Calculated properties

the gas-phase reaction Hf(vinyl)(OMe)3 → Hf(OMe)3 + vinyl was studied in a collision-limit estimate on ωB97M(2)//PBE0-D3(BJ) (remark: not checked against measurements), where its log10(k∞,max/s⁻¹) at 200 °C equals -20.1, its log10(k∞,max/s⁻¹) at 300 °C equals -13.2 and its log10(k∞,max/s⁻¹) at 400 °C equals -8.3.

the gas-phase reaction Pd(C5Me5)2 → Pd(C5Me5) + C5Me5 was studied in a collision-limit estimate on ωB97M(2)//PBE0-D3(BJ) (remark: not checked against measurements; far from the other functionals; a ground state's spin is unsure), where its log10(k∞,max/s⁻¹) at 200 °C equals -11.9, its log10(k∞,max/s⁻¹) at 300 °C equals -6.1 and its log10(k∞,max/s⁻¹) at 400 °C equals -2.1.

Within a collision-limit estimate on PBE0-D3(BJ), the gas-phase reaction TaF5(AsH3) → TaF5 + AsH3 (remark: not checked against measurements; at the collision or kT/h limit) is found to have a log10(k∞,max/s⁻¹) at 300 °C of 13.1.

Within a collision-limit estimate on CCSD(T)//PBE0-D3(BJ), the gas-phase reaction Cu(iPr-amd) → Cu + iPr-amd (iPr-amd: N,N'-diisopropylacetamidinato) (remark: not checked against measurements; the program warned about an electronic state) is found to have a log10(k∞,max/s⁻¹) at 200 °C of -15.3, a log10(k∞,max/s⁻¹) at 300 °C of -9.6 and a log10(k∞,max/s⁻¹) at 400 °C of -5.6.

the gas-phase reaction TaF5(PH3) → TaF5 + PH3 was studied in a collision-limit estimate on ωB97M-V//PBE0-D3(BJ) (remark: not checked against measurements), where its log10(k∞,max/s⁻¹) at 200 °C equals 10.8, its log10(k∞,max/s⁻¹) at 300 °C equals 11.9 and its log10(k∞,max/s⁻¹) at 400 °C equals 12.6.

the gas-phase reaction Sc(SiH3)3 → Sc(SiH3)2 + SiH3 was studied in a collision-limit estimate on CCSD(T)//PBE0-D3(BJ) (remark: not checked against measurements; the program warned about an electronic state), where its log10(k∞,max/s⁻¹) at 200 °C equals -7.8, its log10(k∞,max/s⁻¹) at 300 °C equals -3.3 and its log10(k∞,max/s⁻¹) at 400 °C equals -0.1.

the gas-phase reaction Cr(CO)5(NMe3) → Cr(CO)4(NMe3) + CO was studied in a collision-limit estimate on r2SCAN-D4//PBE0-D3(BJ) (remark: not checked against measurements), where its log10(k∞,max/s⁻¹) at 200 °C equals 0.5, its log10(k∞,max/s⁻¹) at 300 °C equals 3.5 and its log10(k∞,max/s⁻¹) at 400 °C equals 5.6.